When monoclinic GeSbP (space group #6) is calculated with r2SCAN+rVV10, the elastic modulus c$_{46}$ is -1.0 GPa.
We ran r²SCAN on trigonal TiNbSnC (space group #164) and found that its E$_f$ is -0.64 eV atom⁻¹.